DFT results

C2 Cu1 Sc2 (C2/m) (-3% uniaxial deformation along [001], cell otherwise fixed) was studied in PET-OMat-S (machine-learned potential) (remark: doubtful: it relaxed to a cell whose proportions differ from the given one's by over 8%), where its strain-induced change in total energy equals 5.421 meV per atom and its σ (uniaxial, tension positive) equals -4.460 GPa. Within SevenNet-l3i5 (machine-learned potential), Bi2 N2 O1 S1 Th4 (C222) (+1.5% (100) biaxial strain, out-of-plane dimension fixed) is found to have a strain-induced change in total energy of 7.062 meV per atom and a mean in-plane stress (negative in compression) of 3.153 GPa. Within PET-OMAD-S (machine-learned potential), Au2 Ba2 Zn1 (C2/m) (-1.6% equibiaxial strain in (001)) is found to have a strain-induced change in total energy of 2.596 meV per atom and a mean in-plane stress (negative in compression) of -0.893 GPa. Within DFT-PBEsol, Al4 Ba1 Ge4 Sr1 (Cmmm) ([100]–[001] shear strain: +1.5%) (remark: doubtful) is found to have a strain-induced change in total energy of 0.150 meV per atom. Within rVV10, C12H16CdN2S8 (C2/m) (-0.8% biaxial strain in the (010) plane) is found to have a strain-induced change in total energy of 0.153 meV per atom and a mean in-plane stress (negative in compression) of -0.228 GPa. Within MACE-MPA-0 (machine-learned potential), YMn2Co2 (I4/mmm) (-0.5% biaxial strain in the (110) plane) is found to have a strain-induced change in total energy of 0.415 meV per atom and a mean in-plane stress (negative in compression) of -0.851 GPa. Within DFT (r2SCAN), Mo1 Nb1 W5 (Fmm2) (+2.25% (001) biaxial strain, out-of-plane dimension fixed) (remark: doubtful) is found to have a strain-induced change in total energy of 31.89 meV per atom. Co3 Ge1 Si2 Ti3 (P-6) (uniaxial [0001] strain of -1.5%) was studied in SevenNet-0 (machine-learned potential), where its strain-induced change in total energy equals 0.946 meV per atom and its σ (uniaxial, tension positive) equals -1.459 GPa. Within SCAN+rVV10, ordered GeTe0.5Se0.5 (P4/mmm) (uniaxial [110] strain of +1%) is found to have a strain-induced change in total energy of 1.041 meV per atom and a σ (uniaxial, tension positive) of 1.741 GPa. Within Stillinger-Weber (force field), a sheet of WS2 (+0.5% biaxial strain in its plane) is found to have a strain-induced change in total energy of 0.680 meV per atom and a mean normal membrane stress (tension positive) of 0.763 N/m. A7 antimony ([11-20]–[0001] shear strain: +4.5%) was studied in optB88-vdW, where its strain-induced change in total energy equals 5.410 meV per atom and its shear stress equals 1.170 GPa. Cd5Hg2Te7 (R3m) (-1.5% biaxial strain in the (0001) plane) was studied in Stillinger-Weber (force field), where its strain-induced change in total energy equals 3.761 meV per atom and its mean in-plane stress (negative in compression) equals -1.208 GPa. Within PET-OMat-S (machine-learned potential), Nb1 O6 Pb2 Y1 (C2/m) (+2.4% equibiaxial strain in (001)) is found to have a strain-induced change in total energy of 9.461 meV per atom and a mean in-plane stress (negative in compression) of 4.201 GPa. Within DFT-PBEsol, SrAg2AuGa4 (I4/mmm) (+3.6% uniaxial strain along [001]) (remark: doubtful) is found to have a strain-induced change in total energy of 3.326 meV per atom. tin dioxide (Fd-3m) (uniaxial [110] strain of -3.6%) was studied in DFT-PBEsol, where its strain-induced change in total energy equals 9.298 meV per atom and its σ (uniaxial, tension positive) equals -5.468 GPa. RhSb2 (P21/c) (+1.2% uniaxial strain along [100]) was studied in DFT (r2SCAN), where its strain-induced change in total energy equals 1.538 meV per atom and its σ (uniaxial, tension positive) equals 1.842 GPa.